First-principles data

formula; symmetry; case; theory; computed minimum vertical band gap [eV]; E(ε) − E(0) [meV per atom]; σ (uniaxial, tension positive) [GPa]
tetragonal AgCuMgSnTe4; I-4; ε = +2% along [001], all other strain components zero; HSE06; 0.841; 2.093; 1.072